## tetragonal ClGdO₄Sb₂ [P4/mmm]
DFT (r2SCAN) results
c33: 100.2 GPa
c44: 24.43 GPa
maximum local spin moment: 6.745 Bohr magnetons
polycrystalline Poisson's ratio ν (Hill average): 0.276
polycrystalline longitudinal elastic wave velocity v_l: 4.670 km s⁻¹
v_t (polycrystal): 2.597 km s⁻¹

## monoclinic CaN₄Sr [C2]
hybrid DFT (HSE06) results
DOS near E_F (about ±0.2 eV): 0.389 states/eV per atom

## trigonal Al₂C₂Cr₃Mo [P3m1], (10-10) in-plane biaxial strain of +0.5%
DFT (r2SCAN) results
c lattice constant: 12.93 Å
crystal density: 5.910 g/cm^3
average nearest-neighbor distance: 2.151 Å
min. Mo–1NN distance: 2.105 Å
distance from molybdenum to the furthest atom in its first coordination sphere: 2.110 Å
lattice strain perpendicular to the (10-10) planes: -0.275 %

## tetragonal Lu₃Ni₂Pd [P4/mmm]
DFT (PBEsol) results
V/N: 18 Å3/atom

## rhombohedral PtSe₆SnTi [R3]
TASK results
calculated bandgap energy: 0.6 eV

## Mg4Pt2PdAu [R-3m]
DFT (PBEsol) results
V/N: 16 Å3/atom

## rhombohedral Cd₃Hg₄Se₂Te₅ [R3m]
Stillinger-Weber (force field) results
V/N: 32 Å3/atom

## tetragonal Ba₂FeO₅ [I4mm], all spins aligned parallel
SOGGA results
magnetization M: 0.3 Bohr magnetons per atom

## CsKCa2Bi2 [P4mm]
LDA+SOC results
c33: 30.54 GPa
c44: 4.40 GPa
polycrystalline Poisson's ratio ν (Hill average): 0.317
polycrystalline longitudinal elastic wave velocity v_l: 2.545 km s⁻¹
v_t (polycrystal): 1.319 km s⁻¹
Debye characteristic temperature from elastic data: 128.8 K

## tetragonal Au₂Hg₂La [I4/mmm]
MACE-MPA-0 (machine-learned potential) results
c11: 45.48 GPa
c12: 84.05 GPa
c13: 47.61 GPa
c33: 95.97 GPa
c44: 12.92 GPa

## orthorhombic BaCa₂Ga₄ [Immm]
SevenNet-0 (machine-learned potential) results
B_0: 33 GPa

## NiCo2Cu2Al [Imm2], on the lattice of IrCo2Cu2Al
DFT (r2SCAN) results
calculated bandgap energy: 0.0 eV